{"formula": "Ir(111)-(2×2) with 0.25 ML of O in fcc sites", "case": "surface Ir atom (bonded to H and 9 Ir, and to Al of the adsorbate; 1.2 Å below the adsorbate-free surface's top heavy atom; one of 2 alike) beside reacted AlH3(NMe3) (split into C3H11AlN (on Ir and O) and H (on Ir)), areal coverage of 0.98 per square nanometer", "xc": "r²SCAN on r²SCAN+rVV10 geometries", "remark": "other products may be lower", "Bader effective charge of iridium in the ground state [e]": -0.28, "Bader charge of Ir with the core hole (hole charge included) [e]": -0.41}